## hydroxylated α-Al2O3 substrate, (0001) face, bridging OH site density 15.3 nm⁻², reaction Cr(CO)6 → Cr(CO)5* + CO (neutral ligand's displacement), 1.37 nm² slab cell
rev-vdW-DF2//r2SCAN+rVV10 results
remark: not checked against measurements
reactant adsorption energy (negative if bound): -0.37 eV
reaction energy with both reactants and products at infinite separation: 0.68 eV
product-complex energy relative to the separated reactants (products adsorbed, not yet desorbed): 0.48 eV
desorption energy of the volatile product: 0.20 eV

## (100)-oriented germanium (2×1 surface, 1 OH + 1 H on each dimer, all OH on one side of the dimer row), etch step (*Ge)2(*GeH)Ge(OH) + H2O(g) → (*Ge)2Ge(OH)2 + *GeH2 (H2O breaking the Ge-Ge dimer bond), at the Ge whose 2.51 Å bond ruptures, initially bound to O at 1.80 Å and to Ge at 2.44, 2.45 and 2.51 Å, lateral cell area 1.28 nm²
RPBE//r2SCAN+rVV10 results
remark: not checked against measurements
E_ads of the reactant (negative if bound): -0.30 eV
energy of the product state with respect to the non-interacting reactants: 0.41 eV

## α-cristobalite SiO2(101) with 4.9 single silanols per nm², reaction O-TaCl4* + AlHMe2 → O-TaHCl3* + AlMe2Cl (ligand swap with a co-reactant; following O-H* + TaCl5 → O-TaCl4* + HCl; the grafted Ta is bonded to one O and one OH of the surface), 1.63 nm² cell
r2SCAN+rVV10 results
remark: not checked against measurements; that state lies past the path's highest saddle
reactant adsorption energy (negative if bound): -1.50 eV

## Pt(111) surface, no adsorbates or surface termination groups, reaction WF6 → WF5* + F* (dissociative adsorption), 1.07 nm² slab cell
r2SCAN+rVV10 results
remark: not checked against measurements; its electronic state is in doubt
reactant adsorption energy (negative if bound): -0.44 eV
overall reaction energy, from the separated reactants to the product: 0.44 eV
reaction energy at the most stable site found, from separated reactants to product: 0.38 eV

## InP (111)A (clean, 2x2 reconstruction), reaction H2S(g) → SH* + H* (dissociative adsorption; SH goes to the In atom and H to the P atom) at two bonded surface atoms (bare In and bare P), 1.80 nm² slab cell
RPBE//r2SCAN+rVV10 results
remark: not checked against measurements
reactant adsorption energy (negative if bound): -0.05 eV
overall reaction energy, from the separated reactants to the product: -0.60 eV

## otherwise H-covered AlN(0001), reaction InCH3(g) + NH2* → NH(InH(CH3))* (insertion in a surface bond) at a surface Al atom, H on three top atoms in four, a neighbouring Al bears H, 1.00 nm² cell
r2SCAN+rVV10 results
remark: not checked against measurements; the surface rearranged as it relaxed
reactant adsorption energy (negative if bound): -2.56 eV
overall reaction energy, from the separated reactants to the product: -1.53 eV

## hydroxylated β-Ga2O3(010) surface (5.8 terminal OH nm⁻², 5.8 bridging OH nm⁻²), reaction O-Ga(NMe2)2* + H2O → O-Ga(NMe2)(OH)* + HNMe2 (co-reactant's ligand exchange; following O-H* + Ga(NMe2)3 → O-Ga(NMe2)2* + HNMe2; the grafted Ga is bonded to one O and one OH of the surface), 1.37 nm² slab cell
HSE06-D3(BJ)//r2SCAN+rVV10 results
remark: not checked against measurements
reactant adsorption energy (negative if bound): -0.84 eV
best-site reaction energy including product desorption, from separated reactants to separated products (best of the sites found): -0.57 eV
product-complex energy relative to the separated reactants (products adsorbed, not yet desorbed): -0.75 eV

## (2×1) phase of Cl-covered Ge(001), reaction Si2H6(g) + Cl* → SiH3* + SiH3Cl(g) (exchange with a surface group; the two bonds swap partners) at a surface Sn atom next to Ge, 2.56 nm² slab cell
ωB97M-V//r2SCAN+rVV10 results
remark: not checked against measurements
reactant adsorption energy (negative if bound): -0.46 eV
reaction energy with both reactants and products at infinite separation: -0.83 eV
product-complex energy relative to the separated reactants (products adsorbed, not yet desorbed): -1.06 eV
desorption energy of the volatile product: 0.23 eV

## Si(110) with a monolayer of H (one on each outermost Si atom), etch step (*Si)(*SiH)SiCl2 + HCl(g) → (*Si)SiCl3 + *SiH2 (HCl breaking the Si-Si chain bond; once the site has reacted with 1 HCl), periodic slab with a lateral area of 1.25 nm²
rev-vdW-DF2//r2SCAN+rVV10 results
remark: not checked against measurements
E_ads of the reactant (negative if bound): -0.24 eV

## (0001) surface of β-Si3N4 covered with NH2 (6.0 nm⁻²) and NH (6.0 nm⁻²), reaction N-H* + B(OMe)3 → N-B(OMe)2* + MeOH (first ligand exchange), periodic cell with a 1.50 nm² cross section
rev-vdW-DF2//r2SCAN+rVV10 results
remark: not checked against measurements
E_ads before reaction (negative = bound): -0.51 eV
E_rxn (non-interacting reactants to non-interacting products): 0.04 eV
reaction energy ΔE from non-interacting reactants to adsorbed products, desorption not included: -0.21 eV
energy of desorption of the volatile reaction product: 0.24 eV

## Si0.5Ge0.5(100)-(2×1), with one H on each dimer atom, reaction Si-H* + Si2Cl6 → Si-Si(SiCl3)Cl2* + HCl (ligand exchange on a hydrogen-ended surface; SiCl3 = trichlorosilyl), 1.22 nm² cell
HSE06-D3(BJ)//r2SCAN+rVV10 results
remark: not checked against measurements; one random arrangement of the alloy
reactant adsorption energy (negative if bound): -0.72 eV
reaction energy with both reactants and products at infinite separation: 0.00 eV
best-site reaction energy including product desorption, from separated reactants to separated products (best of the sites found): -0.10 eV
product-complex energy relative to the separated reactants (products adsorbed, not yet desorbed): -0.05 eV
desorption energy of the volatile product: 0.05 eV

## fluorinated w-ZnO(10-10) (11.9 F/nm²), ligand transfer F* + Al(CH3)2(OCH3) → OCH3* + AlF(CH3)2, which hands OCH3 to a top Zn atom (originally bonded to 4 F and 1 O), lateral cell area of 1.34 nm²
rev-vdW-DF2//r2SCAN+rVV10 results
remark: not checked against measurements; the surface is metastable, as it has a lower form
reactant adsorption energy before reaction (negative means binding): -2.07 eV

## CaF2(111) surface, ligand transfer F* + HCl → Cl* + HF, which hands Cl to a top Ca atom (originally bonded to 7 F), lateral cell area of 1.52 nm²
ωB97M-V//r2SCAN+rVV10 results
remark: not checked against measurements
reactant adsorption energy before reaction (negative means binding): -0.26 eV
energy of the separated products relative to the separated reactants: -0.20 eV
final-state energy before desorption, relative to the separated reactants: -0.56 eV
energy to desorb the gaseous product: 0.36 eV

## bare m-ZrO2(-111), reaction Zr(NMe2)4 → Zr(NMe2)3* + NMe2* (dissociative adsorption), periodic cell with a 1.33 nm² cross section
r2SCAN+rVV10 results
remark: not checked against measurements
E_ads before reaction (negative = bound): -3.69 eV
reaction energy from the separated reactants to the product, at the best site found: -4.01 eV